First-principles data

HZO (Pc, No. 7), S_O defect, polar orthorhombic phase, Hf and Zr in alternate (001) planes, charge +3, spin 1/2, on the O site with 2 Hf and 1 Zr at a mean 2.11 Å, about C1 symmetry, nucleus: S with 1 O at 1.64 Å, 1 Zr at 2.46 Å and 3 Hf at 2.51 to 3.03 Å, part of the defect and with the most spin
functional: r²SCAN on HSE06 geometries
remark: this charge is never the stable one
³³S quadrupolar coupling constant CQ: 46.9 MHz
site spin magnetisation (Voronoi-cell integration): 0.431 electrons

wurtzite GaN (P63mc), Mn on Ga's site next to S on N's site, charge +1, spin 2, about Cs symmetry, nucleus: S with 3 Ga at 2.24 to 2.26 Å and 1 Mn at 2.34 Å, part of the defect, 2.34 Å from the atom with the most spin
functional: PBEsol on HSE06 geometries
³³S quadrupolar coupling constant CQ: 3.72 MHz
site spin magnetisation (Voronoi-cell integration): 0.093 electrons

silicon, S_Si defect, charge +1, spin 1/2, about Td symmetry, nucleus: S with 4 Si at 2.44 Å, part of the defect, 2.44 Å from the atom with the most spin
functional: PBEsol on HSE06 geometries
³³S quadrupolar coupling constant CQ: 0.00 MHz
site spin magnetisation (Voronoi-cell integration): 0.050 electrons

monoclinic HfO2 (P21/c), S on O's site next to Si on Hf's site, charge +1, spin 1/2, on the O site with 4 Hf at a mean 2.20 Å, about C1 symmetry, nucleus: S with 1 Si at 2.18 Å, 1 O at 2.35 Å and 3 Hf at 2.57 to 2.76 Å, part of the defect and with the most spin
functional: r²SCAN on HSE06 geometries
remark: this charge is never the stable one; the sign means little, as η is near 1
³³S quadrupolar coupling constant CQ: -24.1 MHz